Relaxed structures from a DFT study of these cases:
- N on As's site with added H near the interface of Al2O3 on As-terminated In0.5Ga0.5As(001)
- N on As's site near the interface of Al2O3 on As-terminated In0.5Ga0.5As(001)

They can include metastable forms and reference structures, such as a clean host or a free molecule. Learned potentials proposed many of the starting structures, and made any amorphous part.

A periodic cell (Al58As55Ga24H5In24NO81, charge +1), relaxed in HSE06:
248
Lattice="11.849 0 0 0 11.7451 0 -0.5169 -0.4714 31.2563" pbc="T T T"
As 0.934 0.74 0.236
As 7.951 2.079 0.239
As 4.158 4.726 0.212
As 8.132 7.758 0.278
As 10.68 4.865 0.409
H 5.258 5.761 0.386
As 0.689 6.527 0.501
As 3.475 9.351 0.646
As 9.612 9.708 0.651
In 5.811 8.742 1.548
In -0.021 2.777 1.556
Ga 2.676 11.487 1.6
Ga 8.537 0.022 1.747
In 5.737 2.963 1.684
Ga 2.646 5.741 1.903
Ga 9.028 5.959 1.868
In 11.714 8.635 1.882
As 4.133 1.324 3.018
As 10.109 1.411 3.105
As 7.409 4.436 3.113
As 4.217 7.216 3.181
As 7.267 10.191 3.209
As 1.434 4.137 3.295
As 1.418 10.154 3.305
As 10.167 7.309 3.518
In 5.681 -0.062 4.641
Ga 8.721 2.859 4.573
Ga 2.87 2.746 4.672
In 5.749 5.75 4.689
Ga 2.838 8.663 4.673
In 11.618 11.65 4.659
In 11.749 5.67 4.772
Ga 8.678 8.782 4.763
As 1.446 1.317 6.137
As 7.344 1.394 6.072
As 4.205 4.228 6.156
As 10.066 4.252 6.169
As 1.484 7.205 6.168
As 7.309 7.265 6.172
As 4.158 10.175 6.155
As 10.072 10.214 6.199
Ga 8.703 -0.039 7.581
In 5.781 2.786 7.638
In 11.716 2.803 7.612
Ga 2.839 5.725 7.592
Ga 8.711 5.787 7.586
In 11.709 8.697 7.594
Ga 2.791 11.611 7.633
In 5.749 8.739 7.662
As 4.179 1.325 9.123
As 10.095 1.354 9.08
As 1.491 4.268 9.081
As 7.351 4.317 9.073
As 4.165 7.196 9.08
As 10.087 7.246 9.068
As 1.434 10.149 9.112
As 7.342 10.278 9.085
Ga 8.718 2.84 10.487
In -0.131 5.751 10.476
Ga 2.802 8.643 10.545
Ga 8.746 8.815 10.477
In -0.157 -0.106 10.559
Ga 2.848 2.81 10.592
In 5.714 5.713 10.558
In 5.786 -0.06 10.667
As 7.289 7.339 11.891
As 1.399 1.405 12.03
As 10.165 4.199 11.974
As 1.404 7.179 12.015
As 4.219 10.064 12.005
As 7.389 1.509 12.102
As 10.103 10.196 12.052
As 4.234 4.231 12.151
Ga 9.027 6.072 12.935
Ga 2.824 -0.147 13.313
Ga 8.779 0.012 13.487
Ga 2.713 5.663 13.48
In -0.159 8.671 13.493
In 5.769 8.653 13.624
In -0.157 2.801 13.658
In 5.906 2.915 13.798
As 4.179 1.24 14.835
As 1.45 10.244 14.829
H 7.66 4.707 14.86
As 4.11 7.018 14.933
As 9.966 7.107 14.871
As 7.407 10.297 14.89
As 10.029 1.427 15.165
As 1.413 4.252 15.16
N 7.08 4.067 15.408
Ga 2.872 8.774 16.236
Ga 8.749 8.777 16.279
Ga 2.761 2.477 16.428
Ga 8.371 2.958 16.428
In 5.588 11.469 16.424
In 5.625 5.491 16.545
In 11.514 5.729 16.508
In -0.136 -0.217 16.592
As 0.722 7.951 17.448
As 6.62 7.853 17.462
H 8.439 0.369 17.713
As 2.088 0.522 17.771
As 7.251 1.307 17.819
As 4.551 3.419 17.788
As 4.678 9.451 17.831
As 10.618 9.445 17.859
As 9.904 4.488 18.217
H 1.035 7.68 18.905
Al 2.985 3.933 19.448
O 9.599 -0.256 19.731
O 1.38 4.649 19.735
Al -0.203 3.738 19.847
O 6.854 5.893 19.831
O -0.03 1.954 19.941
Al 6.901 7.834 19.895
Al 8.61 5.711 19.979
Al 1.54 1.041 20.066
O 6.928 9.615 20.149
O 4.544 0.326 20.298
Al 7.449 1.728 20.253
O 8.755 7.483 20.398
Al 10.388 1.037 20.501
O 9.12 2.324 20.52
O 3.799 5.159 20.543
Al 8.334 10.651 20.507
O 2.733 2.459 20.594
O 6.066 2.77 20.718
Al 5.647 10.817 20.672
Al 4.472 1.933 20.762
Al 5.45 5.748 20.879
O 7.14 0.14 20.993
Al 2.111 5.831 21.035
O 5.433 7.516 21.075
O 1.102 -0.134 21.265
O 2.621 7.508 21.403
O 11.123 3.868 21.571
O 8.717 4.95 21.6
O 0.379 6.376 21.595
Al 9.824 8.23 21.668
O -0.326 8.873 21.843
O 9.119 9.858 21.874
Al 9.321 3.318 22.012
Al 4.124 8.312 22.013
O 4.733 10.026 22.03
O 10.484 0.734 22.277
O 6.214 5.118 22.4
Al 1.07 7.841 22.385
Al 0.626 10.389 22.362
O 4.376 2.642 22.491
Al 6.148 3.317 22.463
O 1.973 4.748 22.488
O 7.771 2.536 22.63
Al 0.173 4.974 22.623
Al 2.701 3.204 22.798
Al 7.901 5.882 22.923
O 9.254 7.151 22.986
O 1.915 9.388 23.022
Al 9.71 10.827 23.228
Al 11.397 1.83 23.338
O 1.222 2.418 23.316
Al 4.777 10.964 23.598
O 5.874 0.738 23.744
O 10.091 2.995 23.662
O 4.088 7.71 23.715
O 11.389 10.717 23.816
O 8.454 0.01 24.017
Al 7.456 1.469 24.011
O 3.525 0.499 24.128
O 1.224 7.286 24.081
O 7.068 7.032 24.234
O 6.097 3.141 24.306
O 11.436 5.157 24.313
Al 4.624 1.922 24.447
O 8.298 4.837 24.38
O 6.115 10.002 24.385
O 9.026 9.424 24.515
O 3.211 3.286 24.624
Al 8.786 7.701 24.624
Al 2.562 8.557 24.559
Al 5.371 7.167 24.787
Al 9.946 4.281 24.894
O 3.748 9.952 24.854
O -0.047 1.379 25.01
Al 7.696 10.438 24.969
Al 6.66 4.619 25.103
Al 1.503 2.366 25.224
O 5.093 5.462 25.264
Al 0.803 6.081 25.319
Al -0.147 -0.307 25.4
Al 3.007 -0.314 25.68
O 7.882 1.656 25.801
Al 3.583 4.6 25.82
O 2.458 5.884 25.94
O 1.34 10.726 25.939
O 9.562 6.966 25.955
Al 5.305 9.827 26.003
O 0.971 3.662 26.246
O 2.449 1.285 26.285
O 4.929 1.962 26.263
O 5.314 8.069 26.318
O 2.211 8.419 26.313
O 9.847 3.438 26.439
O 10.307 0.025 26.484
Al 9.51 1.65 26.599
O 7.098 10.229 26.603
O 6.805 4.085 26.75
Al 6.544 2.322 26.761
O 0.286 6.693 26.905
O 4.405 11.095 26.879
Al 10.577 7.532 27.246
O 11.134 9.232 27.268
Al 1.124 9.535 27.344
Al 3.486 2.019 27.542
O 3.497 3.838 27.455
Al 2.133 6.968 27.472
Al 1.096 3.639 27.982
Al 10.617 10.806 27.991
Al 5.196 7.596 28.053
O 3.821 6.507 28.246
Al 9.681 3.693 28.293
Al 7.681 9.999 28.266
O 9.365 1.919 28.365
O 6.89 2.004 28.422
Al 6.747 4.831 28.35
O 6.579 6.565 28.441
O 8.397 8.448 28.386
O 0.455 11.105 28.382
O 1.846 2.111 28.618
Al 4.744 11.204 28.644
O 11.341 4.082 28.681
O 1.671 5.267 28.709
O 1.774 8.431 28.656
O 9.04 11.1 28.719
O 8.454 4.894 28.761
O 10.332 6.736 28.834
O 4.699 9.139 28.78
O 4.446 1.321 28.901
Al 3.602 4.874 28.976
O 6.539 11.157 29.015
Al 8.433 6.844 29.104
Al 7.989 0.79 29.201
O 5.416 4.077 29.213
O 2.972 11.021 29.185
Al 1.546 0.439 29.349
Al -0.102 5.707 29.356
Al 3.056 9.26 29.582
Al 5.664 2.337 29.693
H 9.504 9.446 30.476

A periodic cell (Al58As55Ga24H5In24NO81, net moment 1 μB), relaxed in HSE06:
248
Lattice="11.849 0 0 0 11.7451 0 -0.5169 -0.4714 31.2563" pbc="T T T"
As 0.895 0.747 0.208
As 4.135 4.736 0.216
As 7.946 2.09 0.257
As 8.082 7.759 0.261
As 10.612 4.836 0.402
H 5.236 5.761 0.436
As 0.622 6.502 0.509
As 3.414 9.344 0.641
As 9.555 9.704 0.658
In 11.767 2.758 1.563
In 5.741 8.738 1.566
Ga 2.605 11.476 1.602
In 5.679 2.947 1.691
Ga 8.487 0.013 1.76
Ga 2.585 5.728 1.901
Ga 8.957 5.944 1.855
In 11.643 8.614 1.892
As 4.056 1.319 3.011
As 10.047 1.399 3.116
As 7.33 4.429 3.116
As 4.137 7.207 3.185
As 7.197 10.191 3.21
As 1.364 4.131 3.292
As 1.339 10.147 3.3
As 10.08 7.295 3.513
In 5.597 -0.065 4.642
Ga 8.636 2.844 4.578
Ga 2.787 2.738 4.68
In 5.65 5.731 4.701
Ga 2.747 8.652 4.678
In 11.533 11.625 4.679
In 11.656 5.65 4.771
Ga 8.589 8.763 4.771
As 1.35 1.315 6.132
As 7.255 1.383 6.078
As 4.061 10.177 6.138
As 4.091 4.229 6.173
As 9.958 4.247 6.16
As 1.37 7.204 6.16
As 7.207 7.254 6.169
As 9.971 10.198 6.208
Ga 8.596 -0.066 7.61
In 5.695 2.797 7.641
In 11.597 2.791 7.603
Ga 2.688 5.72 7.611
Ga 8.592 5.768 7.601
In 11.587 8.666 7.62
Ga 2.692 11.606 7.626
In 5.645 8.743 7.653
As 4.029 7.221 9.044
As 4.072 1.335 9.09
As 9.988 1.35 9.081
As 1.28 4.301 9.091
As 7.247 4.311 9.099
As 9.956 7.218 9.083
As 1.315 10.154 9.089
As 7.244 10.23 9.108
Ga 2.674 2.818 10.505
Ga 8.65 2.842 10.534
In 5.594 5.779 10.528
Ga 2.663 8.65 10.535
Ga 8.608 8.729 10.549
In 5.683 -0.054 10.633
In 11.574 -0.122 10.562
In 11.46 5.7 10.599
As 1.286 1.419 11.988
As 4.007 4.293 11.995
As 1.234 7.191 11.982
As 7.164 7.273 11.971
As 4.079 10.115 11.952
As 9.982 10.178 12.044
As 7.289 1.487 12.078
As 9.874 4.249 12.142
Ga 2.731 -0.091 13.301
Ga 2.557 5.698 13.436
Ga 8.682 -0.004 13.499
In 5.753 3.083 13.526
Ga 8.245 5.67 13.485
In 11.506 8.616 13.512
In 5.646 8.725 13.538
In 11.577 2.824 13.599
N 6.881 4.699 14.588
As 4.158 1.335 14.744
As 3.932 7.156 14.828
As 1.378 10.205 14.764
As 9.778 7.049 14.864
As 7.336 10.276 14.883
As 10.136 1.27 15.141
As 1.321 4.26 15.112
H 7.504 4.147 15.197
In 5.572 5.686 16.208
Ga 2.805 8.841 16.245
Ga 8.711 8.766 16.293
In 5.548 -0.195 16.357
Ga 2.783 2.559 16.379
In 11.437 5.772 16.44
In -0.069 11.466 16.577
Ga 8.853 2.824 16.652
As 6.561 7.902 17.445
As 0.675 7.961 17.437
As 4.637 3.593 17.606
As 2.142 0.565 17.711
H 8.341 0.181 17.778
As 7.289 1.279 17.819
As 4.656 9.539 17.807
As 10.595 9.463 17.868
As 10.073 4.502 18.329
H 0.983 7.624 18.881
Al 3.119 3.973 19.374
O 9.678 -0.207 19.744
O 1.509 4.67 19.756
O 6.951 5.904 19.824
Al -0.062 3.769 19.905
Al 6.968 7.843 19.859
Al 1.629 1.05 20.012
O 0.063 1.982 19.959
Al 8.703 5.719 19.996
O 7.005 9.625 20.131
Al 7.505 1.722 20.23
O 4.608 0.32 20.341
O 2.856 2.464 20.445
O 8.829 7.499 20.389
Al 10.465 1.086 20.503
O 9.17 2.346 20.546
O 3.904 5.163 20.543
Al 8.41 10.671 20.481
O 6.118 2.762 20.732
Al 5.727 10.818 20.67
Al 4.525 1.926 20.795
Al 5.544 5.76 20.862
O 7.215 0.144 21.011
Al 2.216 5.834 21.034
O 5.517 7.526 21.071
O 1.191 -0.107 21.246
O 2.703 7.519 21.401
O 11.237 3.841 21.642
O 8.81 4.973 21.628
O 0.459 6.384 21.59
Al 9.892 8.258 21.652
O -0.251 8.89 21.819
O 9.193 9.888 21.863
Al 9.382 3.332 22.036
Al 4.209 8.319 22.007
O 4.815 10.03 22.039
O 10.564 0.78 22.285
Al 0.697 10.415 22.336
O 6.291 5.134 22.398
Al 1.144 7.862 22.36
O 4.41 2.67 22.504
Al 6.205 3.335 22.467
O 2.067 4.802 22.525
Al 0.258 5.009 22.649
O 7.83 2.576 22.662
Al 2.789 3.285 22.904
Al 7.967 5.906 22.929
O 9.316 7.184 22.982
O 1.983 9.413 23.007
Al 9.78 10.879 23.201
Al -0.375 1.9 23.325
O 1.31 2.473 23.352
Al 4.839 10.988 23.593
O 10.139 3.021 23.699
O 4.153 7.734 23.718
O 5.936 0.767 23.753
O 11.451 10.727 23.796
O 8.522 0.04 24.018
Al 7.521 1.493 24.02
O 3.59 0.526 24.143
O 1.282 7.32 24.069
O 7.127 7.069 24.232
O 6.135 3.174 24.316
O -0.35 5.189 24.333
O 8.35 4.873 24.402
O 6.177 10.033 24.389
Al 4.692 1.941 24.474
Al 2.623 8.588 24.545
O 9.089 9.454 24.517
Al 8.846 7.735 24.615
O 3.291 3.322 24.679
Al 5.437 7.205 24.793
Al 10 4.316 24.916
O 3.809 9.978 24.854
O 0.017 1.392 24.989
Al 7.763 10.466 24.965
Al 6.711 4.643 25.114
Al 1.548 2.374 25.257
O 5.151 5.504 25.285
Al 0.848 6.145 25.32
Al -0.099 -0.29 25.378
Al 3.063 -0.296 25.685
O 7.934 1.68 25.813
Al 3.647 4.645 25.857
O 9.618 6.994 25.948
O 1.39 10.746 25.925
O 2.49 5.9 25.952
Al 5.367 9.861 26.003
O 2.505 1.298 26.307
O 4.986 1.971 26.286
O 1.008 3.654 26.283
O 5.367 8.106 26.327
O 2.26 8.439 26.301
O 10.369 0.062 26.483
O 9.893 3.471 26.462
Al 9.562 1.683 26.611
O 7.158 10.267 26.601
Al 6.598 2.34 26.779
O 6.841 4.104 26.762
O 0.327 6.736 26.91
O 4.452 11.106 26.892
Al 10.61 7.568 27.251
O 11.176 9.266 27.265
Al 1.169 9.559 27.329
O 3.553 3.865 27.479
Al 2.174 6.995 27.478
Al 3.536 2.044 27.56
Al 1.134 3.658 28.011
Al 10.673 10.843 27.991
Al 5.233 7.627 28.06
O 3.862 6.53 28.248
Al 9.72 3.718 28.321
Al 7.737 10.026 28.262
O 9.412 1.941 28.379
O 6.94 2.032 28.441
Al 6.782 4.855 28.36
O 6.614 6.589 28.431
O 8.442 8.468 28.373
O 0.516 11.13 28.37
O 1.897 2.136 28.642
O 1.815 8.461 28.645
O -0.469 4.108 28.707
O 1.706 5.302 28.716
O 9.092 11.126 28.719
Al 4.789 11.222 28.658
O 8.489 4.926 28.76
O 10.367 6.763 28.833
O 4.732 9.16 28.803
O 4.497 1.341 28.912
Al 3.643 4.903 28.998
O 6.588 11.172 29.016
Al 8.463 6.868 29.105
Al 8.034 0.811 29.22
O 5.459 4.106 29.24
O 3.02 11.052 29.209
Al 1.586 0.461 29.363
Al -0.064 5.741 29.356
Al 3.084 9.288 29.594
Al 5.708 2.362 29.711
H 9.458 9.458 30.488

A periodic cell (Al58As55Ga24H5In24NO81, net moment 1 μB), relaxed in HSE06:
248
Lattice="11.849 0 0 0 11.7451 0 -0.5169 -0.4714 31.2563" pbc="T T T"
As 0.951 0.731 0.233
As 7.956 2.071 0.237
As 4.158 4.707 0.197
As 8.131 7.73 0.279
As 10.662 4.809 0.398
H 5.259 5.738 0.395
As 0.665 6.48 0.492
As 3.478 9.33 0.635
As 9.61 9.679 0.656
In 11.821 2.743 1.575
In 5.804 8.713 1.561
Ga 2.673 11.454 1.609
In 5.734 2.929 1.679
Ga 8.534 -0.008 1.75
Ga 2.636 5.703 1.894
Ga 9.022 5.91 1.866
In 11.706 8.589 1.89
As 4.137 1.288 3.022
As 10.107 1.364 3.117
As 7.402 4.386 3.126
As 4.205 7.176 3.183
As 7.269 10.155 3.217
As 1.434 4.104 3.302
As 1.411 10.112 3.308
As 10.16 7.257 3.52
Ga 8.716 2.799 4.598
Ga 2.871 2.707 4.683
In 5.733 5.702 4.696
Ga 2.827 8.619 4.688
In 5.681 11.645 4.655
In 11.608 11.596 4.68
In 11.742 5.625 4.791
Ga 8.67 8.722 4.777
As 1.446 1.27 6.137
As 7.353 1.319 6.109
As 4.201 4.182 6.177
As 10.062 4.197 6.18
As 1.475 7.16 6.19
As 7.303 7.201 6.18
As 4.158 10.13 6.16
As 10.069 10.145 6.215
In -0.127 2.753 7.625
Ga 2.826 5.676 7.625
Ga 8.698 5.715 7.615
In 11.689 8.629 7.641
Ga 2.789 11.566 7.642
Ga 8.697 11.599 7.637
In 5.8 2.748 7.657
In 5.745 8.681 7.669
As 4.188 1.28 9.117
As 10.11 1.284 9.076
As 1.456 4.24 9.111
As 7.353 4.262 9.119
As 4.161 7.158 9.098
As 10.068 7.162 9.104
As 1.438 10.096 9.12
As 7.362 10.12 9.149
Ga 8.767 2.77 10.51
Ga 2.857 2.788 10.577
In 5.735 5.725 10.6
In 11.661 5.686 10.563
Ga 2.794 8.598 10.58
Ga 8.705 8.601 10.63
In -0.157 11.572 10.575
In 5.772 11.578 10.63
As 1.453 1.343 11.994
As 7.406 1.376 12.022
As 10.144 4.133 12.035
As 1.386 7.139 12.042
As 4.226 10.011 12.036
As 10.11 10.099 12.048
As 4.205 4.244 12.137
As 7.348 7.076 12.137
Ga 2.871 -0.15 13.34
Ga 8.791 -0.084 13.453
Ga 8.668 5.412 13.519
Ga 2.701 5.665 13.545
In -0.198 8.59 13.548
In -0.078 2.758 13.585
In 5.994 2.917 13.6
In 5.779 8.576 13.643
N 7.678 4.081 14.709
As 4.235 1.322 14.805
As 1.402 10.281 14.817
As 9.926 7.033 14.897
As 7.423 10.248 14.896
As 3.963 7.17 15.005
As 10.163 1.308 15.059
As 1.389 4.246 15.18
H 7.1 4.703 15.294
Ga 8.612 2.964 16.068
Ga 8.764 8.73 16.314
Ga 2.821 8.952 16.324
In 5.683 -0.165 16.375
Ga 2.787 2.519 16.428
In 11.529 5.794 16.55
In -0.11 -0.222 16.63
In 5.377 5.766 16.704
As 0.735 8.014 17.518
As 6.526 8.021 17.543
H 8.518 0.569 17.612
As 7.341 1.529 17.648
As 2.107 0.577 17.792
As 4.543 3.477 17.833
As 10.611 9.468 17.904
As 4.68 9.695 17.89
As 9.944 4.522 18.232
H 1.043 7.736 18.974
Al 2.971 3.975 19.475
O 9.571 -0.189 19.707
O 1.381 4.699 19.759
O 6.868 5.937 19.839
Al -0.202 3.784 19.853
Al 6.9 7.877 19.929
O -0.023 1.993 19.952
Al 8.63 5.751 19.97
Al 1.549 1.084 20.092
Al 7.457 1.816 20.115
O 6.92 9.645 20.214
O 4.467 0.4 20.318
O 8.756 7.527 20.403
Al 10.378 1.088 20.483
O 9.116 2.378 20.507
Al 8.304 10.719 20.488
O 3.802 5.196 20.569
Al 5.58 10.858 20.572
Al 4.49 2.021 20.726
O 2.704 2.531 20.702
O 6.099 2.84 20.69
O 7.085 0.229 20.825
Al 5.461 5.776 20.884
Al 2.112 5.873 21.055
O 5.431 7.541 21.096
O 1.101 -0.099 21.275
O 2.613 7.553 21.41
O 11.132 3.889 21.588
O 8.735 4.993 21.601
O 0.377 6.412 21.612
Al 9.811 8.293 21.662
O -0.333 8.914 21.851
O 9.118 9.933 21.855
Al 9.323 3.354 22.009
Al 4.123 8.354 22.009
O 4.711 10.073 21.996
O 10.476 0.779 22.264
Al 6.176 3.351 22.449
O 6.233 5.154 22.408
Al 1.059 7.878 22.395
Al 0.624 10.424 22.365
O 4.417 2.693 22.48
O 1.977 4.783 22.501
O 7.79 2.581 22.645
Al 0.179 5.002 22.63
Al 2.7 3.206 22.698
Al 7.916 5.922 22.918
O 9.252 7.204 22.982
O 1.905 9.424 23.033
Al 9.716 10.898 23.205
Al 11.403 1.872 23.322
O 1.229 2.447 23.295
Al 4.781 11.008 23.562
O 5.882 0.774 23.734
O 10.094 3.027 23.667
O 4.088 7.75 23.713
O 11.387 10.769 23.811
O 8.451 0.056 24.007
Al 7.456 1.519 24.015
O 3.529 0.539 24.106
O 1.224 7.321 24.092
O 7.073 7.068 24.239
O 6.115 3.171 24.308
O 11.438 5.191 24.319
Al 4.627 1.967 24.42
O 8.31 4.882 24.383
O 6.113 10.037 24.359
O 9.028 9.468 24.503
O 3.216 3.311 24.596
Al 8.789 7.747 24.621
Al 2.566 8.593 24.555
Al 5.373 7.199 24.777
O 3.751 9.993 24.837
Al 9.951 4.31 24.892
Al 7.693 10.476 24.943
O -0.035 1.426 24.998
Al 6.667 4.658 25.091
Al 1.527 2.411 25.188
O 5.095 5.494 25.252
Al 0.813 6.102 25.32
Al -0.136 -0.257 25.39
Al 3.013 -0.275 25.658
O 7.888 1.686 25.807
Al 3.582 4.624 25.792
O 2.472 5.922 25.937
O 1.346 10.762 25.929
O 9.569 7.018 25.955
Al 5.303 9.864 25.976
O 4.933 1.992 26.249
O 0.992 3.704 26.226
O 2.452 1.321 26.269
O 5.313 8.106 26.307
O 2.223 8.459 26.312
O 9.854 3.472 26.441
O 10.323 0.067 26.481
Al 9.516 1.686 26.597
O 7.099 10.26 26.581
O 6.809 4.122 26.74
Al 6.545 2.359 26.753
O 0.298 6.721 26.909
O 4.404 11.126 26.866
Al 10.59 7.567 27.242
O 11.145 9.266 27.269
Al 1.135 9.574 27.338
O 3.504 3.869 27.44
Al 3.496 2.049 27.521
Al 2.148 7.005 27.465
Al 1.111 3.668 27.963
Al 5.204 7.632 28.041
Al 10.627 10.843 27.984
O 3.831 6.542 28.246
Al 7.685 10.033 28.244
Al 9.69 3.723 28.297
Al 6.754 4.863 28.339
O 9.371 1.95 28.364
O 6.894 2.045 28.418
O 6.585 6.596 28.426
O 8.392 8.481 28.389
O 0.467 11.141 28.375
O 1.852 2.139 28.608
Al 4.749 11.232 28.628
O 11.355 4.115 28.663
O 1.686 5.296 28.7
O 1.781 8.465 28.651
O 9.045 11.13 28.704
O 8.46 4.927 28.753
O 10.34 6.769 28.829
O 4.708 9.172 28.774
O 4.451 1.351 28.886
Al 3.613 4.902 28.962
O 6.544 11.192 28.992
Al 8.437 6.873 29.097
Al 7.99 0.819 29.19
O 5.421 4.111 29.205
O 2.984 11.049 29.188
Al 1.56 0.469 29.346
Al -0.084 5.74 29.33
Al 3.068 9.286 29.581
Al 5.663 2.369 29.688
H 9.504 9.42 30.481

A periodic cell (Al58As55Ga24H5In24NO81, charge -1), relaxed in HSE06:
248
Lattice="11.849 0 0 0 11.7451 0 -0.5169 -0.4714 31.2563" pbc="T T T"
As 0.958 0.709 0.234
As 7.964 2.063 0.24
As 4.152 4.676 0.181
As 8.137 7.711 0.274
As 10.657 4.764 0.381
H 5.253 5.703 0.399
As 0.657 6.442 0.481
As 3.489 9.302 0.626
As 9.623 9.654 0.648
In 11.821 2.71 1.578
In 5.813 8.682 1.556
Ga 2.679 11.42 1.606
In 5.736 2.891 1.673
Ga 8.546 11.707 1.741
Ga 9.024 5.869 1.849
Ga 2.635 5.663 1.884
In 11.709 8.546 1.886
As 4.148 1.243 3.012
As 10.118 1.32 3.113
As 7.407 4.347 3.11
As 4.218 7.129 3.165
As 7.288 10.115 3.207
As 1.445 4.062 3.296
As 1.421 10.066 3.295
As 10.166 7.207 3.506
Ga 8.722 2.754 4.583
In 5.699 11.6 4.647
Ga 2.883 2.656 4.676
In 5.744 5.655 4.69
Ga 2.842 8.57 4.671
In 11.623 11.545 4.675
In 11.751 5.579 4.786
Ga 8.685 8.67 4.772
As 1.472 1.208 6.126
As 7.374 1.273 6.091
As 4.181 10.07 6.136
As 4.223 4.121 6.165
As 10.077 4.134 6.159
As 1.499 7.105 6.169
As 7.328 7.137 6.169
As 10.097 10.082 6.203
In -0.115 2.685 7.607
Ga 2.841 5.614 7.611
Ga 8.726 5.645 7.61
In -0.127 8.566 7.64
Ga 2.82 11.495 7.636
Ga 8.728 11.548 7.614
In 5.818 2.683 7.657
In 5.763 8.617 7.65
As 4.223 1.195 9.109
As 10.147 1.208 9.063
As 1.471 4.167 9.078
As 7.379 4.193 9.109
As 4.179 7.095 9.072
As 10.121 7.07 9.087
As 1.478 10.023 9.113
As 7.397 10.058 9.095
Ga 2.857 2.702 10.544
Ga 8.797 2.692 10.5
In -0.142 5.594 10.587
In 5.749 5.661 10.581
Ga 2.833 8.522 10.592
Ga 8.756 8.549 10.56
In -0.11 11.5 10.579
In 5.827 11.487 10.622
As 7.503 1.23 11.998
As 1.489 1.27 11.998
As 10.193 4.021 12.03
As 7.377 7.072 12.042
As 4.283 9.926 12.039
As 10.168 9.981 12.002
As 4.201 4.153 12.068
As 1.46 7.034 12.062
Ga 2.924 11.519 13.34
In 5.997 2.776 13.439
Ga 8.659 5.376 13.368
Ga 8.971 -0.169 13.476
In -0.152 8.489 13.534
Ga 2.765 5.546 13.59
In -0.115 2.563 13.655
In 5.844 8.504 13.666
N 7.362 4.266 14.41
H 6.667 5.007 14.538
As 4.274 1.269 14.803
As 9.927 6.938 14.85
As 1.515 10.129 14.794
As 7.497 10.192 14.876
As 10.08 1.246 15.128
As 4.157 6.954 15.072
As 1.382 4.139 15.174
Ga 8.848 8.681 16.294
Ga 2.94 8.804 16.296
In 5.821 -0.147 16.367
Ga 2.761 2.413 16.438
Ga 7.537 4.024 16.446
In 11.52 5.719 16.536
In -0.088 11.455 16.47
In 5.579 5.739 17.009
H 8.696 1.177 17.349
As 0.799 7.925 17.475
As 7.319 1.749 17.584
As 6.57 8.092 17.597
As 2.083 0.482 17.793
As 4.436 3.428 17.925
As 10.701 9.414 17.861
As 4.705 9.739 17.868
As 9.899 4.62 18.314
H 1.091 7.62 18.93
Al 2.898 4.034 19.513
O 9.539 -0.143 19.678
O 1.327 4.766 19.801
O -0.051 2.043 19.935
Al -0.254 3.841 19.88
O 6.856 5.991 19.892
Al 8.633 5.834 20.017
Al 6.876 7.938 19.978
Al 1.515 1.112 20.068
Al 7.436 1.881 20.052
O 4.435 0.468 20.33
O 6.883 9.704 20.264
Al 10.345 1.139 20.453
O 9.087 2.422 20.518
O 8.714 7.604 20.466
Al 8.272 10.783 20.48
Al 4.475 2.118 20.627
O 3.767 5.248 20.594
Al 5.547 10.928 20.57
O 2.647 2.579 20.718
O 6.104 2.912 20.682
O 7.059 0.301 20.79
Al 5.435 5.822 20.918
Al 2.076 5.928 21.086
O 5.396 7.587 21.126
O 1.066 -0.051 21.278
O 2.574 7.607 21.434
O 11.12 3.892 21.636
O 8.729 5.043 21.64
O 0.342 6.453 21.657
Al 9.778 8.364 21.705
O -0.36 8.964 21.873
O 9.097 10.013 21.86
Al 9.29 3.388 22.025
Al 4.087 8.41 22.02
O 4.671 10.129 21.997
O 10.447 0.839 22.252
Al 6.152 3.386 22.442
O 6.212 5.196 22.44
Al 1.021 7.924 22.424
Al 0.604 10.472 22.368
O 4.401 2.744 22.45
O 1.956 4.822 22.524
O 7.766 2.631 22.669
Al 2.679 3.23 22.652
Al 0.159 5.032 22.656
Al 7.899 5.968 22.942
O 9.239 7.253 23.015
O 1.876 9.471 23.052
Al 9.709 11.009 23.174
Al 11.385 1.936 23.308
O 1.218 2.484 23.294
Al 4.758 11.056 23.559
O 5.858 0.814 23.74
O 10.059 3.059 23.694
O 4.06 7.794 23.724
O 11.364 10.832 23.806
O 8.43 0.105 24.013
Al 7.428 1.565 24.026
O 3.504 0.582 24.108
O 1.195 7.371 24.121
O 6.085 3.205 24.314
O 11.416 5.225 24.344
O 7.052 7.114 24.256
Al 4.602 2.011 24.413
O 8.286 4.928 24.409
O 6.093 10.08 24.355
O 9.013 9.506 24.525
O 3.202 3.342 24.597
Al 8.771 7.791 24.648
Al 2.545 8.638 24.566
Al 5.349 7.237 24.779
O 3.733 10.036 24.841
Al 9.924 4.347 24.908
Al 7.678 10.512 24.935
O -0.051 1.476 24.992
Al 6.637 4.693 25.089
Al 1.52 2.45 25.177
O 5.07 5.534 25.259
Al 0.794 6.136 25.338
Al -0.15 -0.205 25.384
Al 2.993 -0.235 25.658
O 7.869 1.724 25.818
Al 3.559 4.656 25.789
O 2.457 5.961 25.946
O 1.324 10.796 25.926
O 9.553 7.051 25.977
Al 5.287 9.905 25.972
O 0.991 3.741 26.226
O 2.43 1.356 26.274
O 4.915 2.019 26.252
O 5.293 8.147 26.308
O 2.215 8.5 26.325
O 10.317 0.112 26.485
O 9.837 3.509 26.457
Al 9.5 1.726 26.598
O 7.081 10.296 26.576
O 6.783 4.155 26.74
Al 6.524 2.394 26.758
O 0.286 6.754 26.934
O 4.384 11.16 26.871
Al 10.575 7.606 27.257
O 11.134 9.301 27.282
Al 1.122 9.613 27.343
O 3.491 3.899 27.44
Al 3.486 2.079 27.518
Al 2.142 7.044 27.471
Al 1.109 3.696 27.962
Al 5.195 7.666 28.038
Al 10.62 10.883 27.983
Al 7.675 10.064 28.235
Al 9.681 3.751 28.312
Al 6.743 4.896 28.335
O 3.822 6.577 28.253
O 9.359 1.978 28.371
O 6.88 2.081 28.425
O 6.575 6.63 28.419
O 8.38 8.512 28.391
O 0.462 11.178 28.373
O 1.843 2.168 28.616
Al 4.739 11.263 28.628
O 11.351 4.147 28.656
O 1.684 5.324 28.702
O 1.769 8.5 28.66
O 9.035 11.158 28.7
O 8.449 4.959 28.752
O 10.329 6.801 28.841
O 4.703 9.205 28.775
O 4.44 1.382 28.887
Al 3.605 4.931 28.96
O 6.535 11.223 28.987
Al 8.425 6.901 29.094
Al 7.979 0.847 29.186
O 5.414 4.147 29.205
O 2.98 11.075 29.2
Al -0.083 5.773 29.313
Al 1.556 0.496 29.351
Al 3.065 9.311 29.584
Al 5.647 2.403 29.694
H 9.521 9.39 30.472
